| formula | theory | most stable charge with Fermi level in mid gap [e] | highest stable charge [e] | lowest stable charge [e] |
|---|---|---|---|---|
| Sb on Sn's site beside a vacancy of S in free-standing monolayer 1T-SnS2 | dielectric-dependent range-separated hybrid r²SCAN | 1 | 1 | -1 |